Computed values

compound	symmetry	system	method	result
AlGaP<sub>2</sub>	Pmm2	silicon atom occupying an aluminum lattice site (site 1 of 2), 16.7% Si substitution	r2SCAN	unit-cell parameter a 3.857 Å; b 11.62 Å; c 5.402 Å; ⟨d<sub>NN</sub>⟩ (dopant site, 4-fold coordination) 2.291 Å; change in average atomic volume -1.129 %
Ba3SrPd4Te4	C2	-	MACE-MPA-0 (machine-learned potential)	bulk modulus 46 GPa